DFT results

According to LAK on r2SCAN geometries, a Zn atom (bonded to 4 O; 3.87 Å from the defect) at an O vacancy holding two H (charge +2; as one H on metal and a hydroxyl; the missing O was bonded to 3 In; nearest metals In at 1.9 Å, In at 2.3 Å, In at 2.7 Å, Zn at 3.3 Å and Zn at 3.4 Å) in amorphous In-Zn oxide (In:Zn = 1:1) (remark: such values missed their lab check; a learned potential made the glass; includes a lasting rearrangement of the glass) has a ⁶⁷Zn quadrupolar coupling constant C_Q of 16.8 MHz.